First-principles data

[r2SCAN meta-GGA] a-InZnO (In:Zn = 2:1), O atom (bonded to 3 In; 2.78 Å from the defect) at an O vacancy holding one H (charge -1; as H on metal; the missing O was bonded to 2 In and 1 Zn; nearest metals In at 1.4 Å, In at 2.0 Å, Zn at 3.1 Å, Zn at 3.2 Å and In at 3.7 Å) (remark: such values missed their lab check; a learned potential made the glass; metals trap two of the electrons, and in HSE06 such forms are almost never as stable as charge +1; includes a lasting rearrangement of the glass): NQCC C_Q for ¹⁷O = 5.44 MHz, quadrupolar asymmetry parameter η_Q = 0.36